First-principles data

At the r²SCAN level, KMo3Se3 (#176) shows a K_0 of 35 GPa.
According to r2SCAN+rVV10, NaLi3CuAgSb2 (#25) has a K_0 of 52 GPa.
At the r²SCAN level, NbVO5 (#62) shows a K_0 of 115 GPa.
According to r2SCAN+rVV10, Ca2PbSiO4I2 (#2) has a K_0 of 40 GPa.
According to r²SCAN, AgCuIn2S4 (#4) has a K_0 of 65 GPa.
According to r²SCAN, NbOsSb (#216) has a K_0 of 196 GPa.
At the r2SCAN+U level, Ag2CuO4 (P21) shows a K_0 of 85 GPa.
According to r2SCAN+rVV10, scheelite-type KReO4 has a K_0 of 30 GPa. Experimentally, KReO4 (I41/a) has a bulk modulus of 18 GPa.
According to r²SCAN, Ti5VGe12 (#22) has a K_0 of 126 GPa.
At the r2SCAN+rVV10 level, Rb6SnI8 (R-3) shows a K_0 of 13 GPa.
At the r²SCAN level, MnFeSi2 (#225) shows a K_0 of 262 GPa.
At the r2SCAN+rVV10 level, PtV2Se6 (#12) shows a K_0 of 44 GPa.